DFT results

Ba<sub>2</sub>YFe<sub>3</sub>O<sub>8</sub> [P4/mmm] was studied in r2SCAN+U, where its density of states effective mass for electrons equals 2.8 m_0, its effective density of states for electrons at room temperature equals 1.2e+20 cm^-3, its gap to the next-higher conduction band in the same spin channel equals 0.20 eV, its effective mass of a hole (m*<sub>h</sub>) equals 0.70 m_0, its density of states effective mass of holes equals 2.2 m_0 and its 300 K effective density of valence-band states N<sub>V</sub> equals 8.5e+19 cm^-3.
KCo(SO<sub>4</sub>)<sub>2</sub> [C2/m] was studied in r2SCAN+U, where its density of states effective mass for electrons equals 8.6 m_0, its effective density of states for electrons at room temperature equals 6.4e+20 cm^-3, its gap to the next-higher conduction band in the same spin channel equals 0.26 eV, its effective mass of a hole (m*<sub>h</sub>) equals 5.5 m_0, its density of states effective mass of holes equals 7.8 m_0 and its 300 K effective density of valence-band states N<sub>V</sub> equals 5.4e+20 cm^-3.
CaY<sub>2</sub>S<sub>4</sub> [Pnma] was studied in r2SCAN, where its density of states effective mass for electrons equals 0.61 m_0, its effective density of states for electrons at room temperature equals 1.2e+19 cm^-3, its energy distance from the lowest conduction band to the next equals 0.17 eV, its effective mass of a hole (m*<sub>h</sub>) equals 0.84 m_0, its density of states effective mass of holes equals 1.4 m_0 and its 300 K effective density of valence-band states N<sub>V</sub> equals 4e+19 cm^-3.
Within r2SCAN, Ca<sub>3</sub>Zn(SeO<sub>3</sub>)<sub>4</sub> [I4<sub>1</sub>/a] is found to have a density of states effective mass for electrons of 2.2 m_0, an effective density of states for electrons at room temperature of 8.5e+19 cm^-3, an energy distance from the lowest conduction band to the next of 0.04 eV, an effective mass of a hole (m*<sub>h</sub>) of 4.8 m_0, a density of states effective mass of holes of 6.0 m_0 and a 300 K effective density of valence-band states N<sub>V</sub> of 3.7e+20 cm^-3.
Within r2SCAN+U, MnSb<sub>4</sub>O<sub>6</sub>Cl<sub>2</sub> [P2<sub>1</sub>2<sub>1</sub>2<sub>1</sub>] is found to have a density of states effective mass for electrons of 1.5 m_0, an effective density of states for electrons at room temperature of 4.6e+19 cm^-3, a gap to the next-higher conduction band in the same spin channel of 0.00 eV, a spin splitting between the conduction band edges of 0.01 eV, an effective mass of a hole (m*<sub>h</sub>) of 19 m_0 and a density of states effective mass of holes of 5.6 m_0.
Within r2SCAN+rVV10, K<sub>3</sub>NaSn<sub>3</sub>Se<sub>8</sub> [P4/nbm] is found to have a density of states effective mass for electrons of 0.48 m_0, an effective density of states for electrons at room temperature of 8.5e+18 cm^-3, an energy distance from the lowest conduction band to the next of 0.00 eV, an effective mass of a hole (m*<sub>h</sub>) of 1.8 m_0, a density of states effective mass of holes of 5.6 m_0 and a 300 K effective density of valence-band states N<sub>V</sub> of 3.3e+20 cm^-3.
K<sub>2</sub>HgTeSe [P2<sub>1</sub>/m] was studied in r2SCAN+rVV10, where its density of states effective mass for electrons equals 0.60 m_0, its effective density of states for electrons at room temperature equals 1.2e+19 cm^-3, its energy distance from the lowest conduction band to the next equals 0.71 eV, its effective mass of a hole (m*<sub>h</sub>) equals 0.64 m_0, its density of states effective mass of holes equals 1.2 m_0 and its 300 K effective density of valence-band states N<sub>V</sub> equals 3.3e+19 cm^-3.
C<sub>9</sub>H<sub>11</sub>Cl<sub>3</sub>N<sub>6</sub>Pt [P2<sub>1</sub>/m] was studied in r2SCAN+rVV10, where its density of states effective mass for electrons equals 19 m_0, its effective density of states for electrons at room temperature equals 2e+21 cm^-3, its energy distance from the lowest conduction band to the next equals 0.00 eV, its effective mass of a hole (m*<sub>h</sub>) equals 11 m_0, its density of states effective mass of holes equals 11 m_0 and its 300 K effective density of valence-band states N<sub>V</sub> equals 9.6e+20 cm^-3.
Within r2SCAN, CdTiTeO<sub>6</sub> [P-31c] is found to have a density of states effective mass for electrons of 1.5 m_0, an effective density of states for electrons at room temperature of 4.5e+19 cm^-3, an energy distance from the lowest conduction band to the next of 0.00 eV, an effective mass of a hole (m*<sub>h</sub>) of 2.1 m_0, a density of states effective mass of holes of 4.5 m_0 and a 300 K effective density of valence-band states N<sub>V</sub> of 2.4e+20 cm^-3.
ordered K<sub>0.5</sub>Na<sub>1.5</sub>Al<sub>2</sub>Se<sub>3</sub> [C2/m] was studied in r2SCAN+rVV10, where its density of states effective mass for electrons equals 1.0 m_0, its effective density of states for electrons at room temperature equals 2.6e+19 cm^-3, its energy distance from the lowest conduction band to the next equals 0.43 eV, its effective mass of a hole (m*<sub>h</sub>) equals 0.65 m_0, its density of states effective mass of holes equals 1.4 m_0 and its 300 K effective density of valence-band states N<sub>V</sub> equals 4.3e+19 cm^-3.
Within r2SCAN+rVV10, Cs<sub>6</sub>HCl<sub>2</sub>F<sub>3</sub> [C2/m] is found to have a density of states effective mass for electrons of 1.3 m_0, an effective density of states for electrons at room temperature of 3.6e+19 cm^-3, an energy distance from the lowest conduction band to the next of 0.23 eV, an effective mass of a hole (m*<sub>h</sub>) of 15 m_0, a density of states effective mass of holes of 9.7 m_0 and a 300 K effective density of valence-band states N<sub>V</sub> of 7.6e+20 cm^-3.
NaLiHSiB<sub>3</sub>O<sub>8</sub> [P2<sub>1</sub>/c] was studied in r2SCAN, where its density of states effective mass for electrons equals 0.61 m_0, its effective density of states for electrons at room temperature equals 1.2e+19 cm^-3, its energy distance from the lowest conduction band to the next equals 0.44 eV, its effective mass of a hole (m*<sub>h</sub>) equals 12 m_0, its density of states effective mass of holes equals 8.3 m_0 and its 300 K effective density of valence-band states N<sub>V</sub> equals 6e+20 cm^-3.